Task: estimate the r2SCAN result for Cd6HgS6Se (R3m).
Answer: harmonic average of the effective mass of holes over crystal directions 0.347 mₑ

Q: What does TPSS give for GeHfO3 (P21/m) (remark: doubtful)?
A: The harmonic average of the effective mass of holes over crystal directions is 1.493 mₑ.

Q: What does mTASK give for CaSe4SnSr2 (P2/m)?
A: The harmonic average of the effective mass of holes over crystal directions is 0.595 mₑ.

Q: What does TASK give for ClCsO6Ti (P312) (remark: doubtful)?
A: The harmonic average of the effective mass of holes over crystal directions is 3.283 mₑ.

Q: What does PBEsol give for AlB4P4Sb (I-4)?
A: The harmonic average of the effective mass of holes over crystal directions is 0.391 mₑ, the Voigt–Reuss–Hill shear modulus is 103.1 GPa, the VRH Young's modulus is 246.0 GPa, the elastic stiffness coefficient c11 is 251.5 GPa and the elastic stiffness coefficient c12 is 62.05 GPa.

Task: estimate the AK13 result for Ge5S3Te2 (C2/m).
Answer: harmonic average of the effective mass of holes over crystal directions 0.060 mₑ

Q: What does rVV10 give for diphosphorus trisulfide (P-1)?
A: The harmonic average of the effective mass of holes over crystal directions is 1.109 mₑ, the maximum phonon frequency at Γ (simulation cell) is 461.4 cm^-1, the Voigt–Reuss–Hill shear modulus is 7.06 GPa, the VRH Young's modulus is 18.94 GPa and the νH is 0.341.

Task: estimate the r2SCAN result for Ba3Sr3O2Se4 (C2).
Answer: harmonic average of the effective mass of holes over crystal directions 0.545 mₑ

Task: estimate the r2SCAN result for Ag2CaS4Si (I-42m).
Answer: harmonic average of the effective mass of holes over crystal directions 0.675 mₑ

Q: What does HSE06 give for Ba2CrO5SV (I4mm) (remark: not the ground state)?
A: The harmonic average of the effective mass of holes over crystal directions is 0.602 mₑ and the max. atomic spin moment ms is 2.705 Bohr magnetons.

Task: estimate the TASK result for AuMgRbSe2 (P2/c) (remark: doubtful).
Answer: harmonic average of the effective mass of holes over crystal directions 0.872 mₑ

Q: What does PBEsol give for CsSiTe3 (P-1) (remark: doubtful)?
A: The harmonic average of the effective mass of holes over crystal directions is 0.878 mₑ.

Q: What does WC give for AgSeTeY (Cmm2)?
A: The harmonic average of the effective mass of holes over crystal directions is 0.455 mₑ.

Task: estimate the TM result for Al2LiNaO4 (R-3m) (superlattice period 1 + 1).
Answer: harmonic average of the effective mass of holes over crystal directions 2.016 mₑ

Task: estimate the r2SCAN result for calcium zirconate (R-3c).
Answer: harmonic average of the effective mass of holes over crystal directions 0.778 mₑ

Task: estimate the HSE06+D3(BJ) result for F8MgSb2 (C2/m) (remark: doubtful).
Answer: harmonic average of the effective mass of holes over crystal directions 2.910 mₑ

Task: estimate the WC result for SeSr4Te3 (Cmmm).
Answer: harmonic average of the effective mass of holes over crystal directions 0.334 mₑ

Task: estimate the rVV10 result for Hf2SnS5Se (P3m1).
Answer: harmonic average of the effective mass of holes over crystal directions 0.320 mₑ, Voigt–Reuss–Hill shear modulus 23.26 GPa, VRH Young's modulus 57.95 GPa, elastic stiffness coefficient c11 126.8 GPa and elastic stiffness coefficient c12 28.99 GPa

Task: estimate the r2SCAN result for Be2CdS5Zn2 (R3m).
Answer: harmonic average of the effective mass of holes over crystal directions 0.707 mₑ

Q: What does PBEsol give for As4Ga5P (I-4m2)?
A: The harmonic average of the effective mass of holes over crystal directions is 0.098 mₑ, the Voigt–Reuss–Hill shear modulus is 45.04 GPa, the VRH Young's modulus is 111.9 GPa, the elastic stiffness coefficient c11 is 140.3 GPa and the elastic stiffness coefficient c12 is 25.09 GPa.

Q: What does r2SCAN give for Cd3SeTe5Zn3 (P3m1)?
A: The harmonic average of the effective mass of holes over crystal directions is 0.289 mₑ.

Q: What does r2SCAN give for Fr2Na6SeTe3 (Fmm2)?
A: The harmonic average of the effective mass of holes over crystal directions is 1.461 mₑ.

Task: estimate the PBEsol result for MgZn2S2Se (I-4m2).
Answer: harmonic average of the effective mass of holes over crystal directions 0.409 mₑ, Voigt–Reuss–Hill shear modulus 26.08 GPa, VRH Young's modulus 69.25 GPa, elastic stiffness coefficient c11 111.9 GPa and elastic stiffness coefficient c12 33.62 GPa

Q: What does r2SCAN give for Mg2NaRbSb2 (P4mm) (remark: doubtful)?
A: The harmonic average of the effective mass of holes over crystal directions is 0.533 mₑ.

Q: What does r2SCAN give for BaN2Zr (I-42d)?
A: The harmonic average of the effective mass of holes over crystal directions is 0.889 mₑ.

Task: estimate the mBJ result for PtSeSr2 (R-3m) (remark: doubtful).
Answer: harmonic average of the effective mass of holes over crystal directions 0.616 mₑ

Q: What does GLLB-SC give for PbCd4Se5 (Imm2)?
A: The harmonic average of the effective mass of holes over crystal directions is 2.133 mₑ.

Q: What does optB88-vdW give for Rb2AuAgS2 (C2/m)?
A: The harmonic average of the effective mass of holes over crystal directions is 1.393 mₑ.

Q: What does PBEsol give for Al3As2Sb (P3m1)?
A: The harmonic average of the effective mass of holes over crystal directions is 0.226 mₑ, the Voigt–Reuss–Hill shear modulus is 35.24 GPa, the VRH Young's modulus is 89.35 GPa, the elastic stiffness coefficient c11 is 116.9 GPa and the elastic stiffness coefficient c12 is 39.86 GPa.

Task: estimate the AM05 result for BaBi2S5Sr (Cm).
Answer: harmonic average of the effective mass of holes over crystal directions 0.322 mₑ and E_mix (ref. Ba2Bi2S5 and Sr2Bi2S5, both C2/m) 2.884 meV per atom

Task: estimate the r2SCAN result for LaNaOS (P4/nmm) (remark: doubtful).
Answer: harmonic average of the effective mass of holes over crystal directions 0.851 mₑ

Task: estimate the r2SCAN result for barium metaniobate (C2/m) (remark: doubtful).
Answer: harmonic average of the effective mass of holes over crystal directions 1.410 mₑ